First-principles data

Q: What does r2SCAN give for Tc$_2$NbGe (No. 225)?
A: The logarithmic moment ω$_{log}$ of the Eliashberg spectral function at the r2SCAN level is 20.1 meV and the twice the first moment of the Eliashberg function α²F(ω) in r2SCAN is 112 meV².

Task: estimate the r2SCAN+rVV10 result for Al$_5$Tl$_3$As$_8$ (No. 81).
Answer: formation energy per atom -0.33 eV per atom

Task: estimate the Boltzmann equation in r2SCAN, with Pb's mass set to 52 result for Re$_2$Mo$_{10}$ThPbSe$_4$S$_{12}$ (No. 2) (temperature: 300, mass of: Pb, mass: 52.0).
Answer: Tr(κ$_{ph}$)/3 at T = 300 K from the phonon Boltzmann equation at the r2SCAN level, with one atomic species assigned a different mass 1.28 W/m·K, largest eigenvalue of κ$_{lat}$ (r2SCAN, phonon BTE, T = 300 K, one element's mass altered) 1.56 W/m·K, r2SCAN BTE phonon thermal conductivity κ$_{ph}$ in the direction of poorest heat conduction at 300 K, with one element assigned a different mass 0.89 W/m·K, lattice thermal conductivity anisotropy κ$_{max}$/κ$_{min}$ at 300 K with one element's mass changed (BTE, r2SCAN) 1.75, direction-averaged κ$_L$ at 300 K without isotope scattering (r2SCAN phonon BTE, modified atomic mass for one element) 1.29 W/m·K and r²SCAN BTE mode-averaged phonon linewidth normalized by frequency at 300 K with mass substitution on one element 1.94 %

Task: estimate the HSE06 result for Cu2In2SnS5 (P1).
Answer: calculated VBM–CBM gap 1.65 eV